HSE06 on r2SCAN geometries run on amorphous InGaZnO4, Zn atom (bonded to 4 O; 3.11 Å from the defect) at an O vacancy holding one H (charge +1; as H on metal; the missing O was bonded to 1 In, 1 Ga and 2 Zn; nearest metals Zn at 2.1 Å, Ga at 2.1 Å, In at 2.1 Å, Zn at 2.3 Å and Zn at 3.3 Å) (remark: such values missed their lab check; a learned potential made the glass) finished: ⁶⁷Zn quadrupolar coupling constant C_Q = -14.6 MHz